[ωB97M(2)//PBE0-D3(BJ)] gaseous MoH(NMe2)3 (remark: a ground state's spin is unsure): E_S − E_T = -12.6 kJ/mol
[ωB97M-V//ωB97X-D3(BJ)] gaseous IrCp(CO) (remark: the singlet is spin-contaminated, so the true gap may be twice this; strong spin-orbit coupling is left out): E(singlet) − E(triplet) = 9.7 kJ/mol
[PW6B95-D3(BJ)//ωB97X-D3(BJ)] gaseous MoO2 (remark: the singlet is spin-contaminated, so the true gap may be twice this): E(singlet) − E(triplet) = 22.8 kJ/mol
[PBE0-D3(BJ)//ωB97X-D3(BJ)] gaseous Mo(SiH3O)(OH)I2 (remark: the singlet is spin-contaminated, so the true gap may be twice this): E(singlet) − E(triplet) = 32.8 kJ/mol
[PBE0-D3(BJ)//ωB97X-V] gaseous Ru(cymene), cymene: p-cymene (remark: the singlet is spin-contaminated, so the true gap may be twice this): E(singlet) − E(triplet) = 31.7 kJ/mol
[r2SCAN-D4//ωB97X-D3(BJ)] gaseous Ir(SiH3)Cl2 (remark: the singlet is spin-contaminated, so the true gap may be twice this; strong spin-orbit coupling is left out): E(singlet) − E(triplet) = 24.1 kJ/mol
[PW6B95-D3(BJ)//ωB97X-D3(BJ)] gaseous Ir(MeCp) (remark: strong spin-orbit coupling is left out): E(singlet) − E(triplet) = 19.5 kJ/mol
[ωB97M-V//ωB97X-D3(BJ)] gaseous Rh(acac)(NH2)2, acac: acetylacetonate (remark: the singlet is spin-contaminated, so the true gap may be twice this): E(singlet) − E(triplet) = 21.2 kJ/mol
[r2SCAN-D4//ωB97X-D3(BJ)] gaseous NiHCl (remark: the singlet is spin-contaminated, so the true gap may be twice this): E(singlet) − E(triplet) = 38.9 kJ/mol
[PBE0-D3(BJ)//ωB97X-D3(BJ)] gaseous Mo(NH2O)(OH)Cl2 (remark: the singlet is spin-contaminated, so the true gap may be twice this): E(singlet) − E(triplet) = 34.9 kJ/mol
[r2SCAN-D4//ωB97X-D3(BJ)] gaseous CoOCp(CO) (remark: the singlet is spin-contaminated, so the true gap may be twice this; a species has a lower, rearranged form): E(singlet) − E(triplet) = 31.0 kJ/mol
[r2SCAN-D4//PBE0-D3(BJ)] gaseous RhHCl2 (remark: a ground state's spin is unsure): E_S − E_T = 25.5 kJ/mol
[PW6B95-D3(BJ)//ωB97X-D3(BJ)] gaseous Ni(SiH3)Cl (remark: the singlet is spin-contaminated, so the true gap may be twice this): E(singlet) − E(triplet) = 22.0 kJ/mol
[r2SCAN-D4//ωB97X-D3(BJ)] gaseous NiH(acac), acac: acetylacetonate (remark: the singlet is spin-contaminated, so the true gap may be twice this): E(singlet) − E(triplet) = 25.6 kJ/mol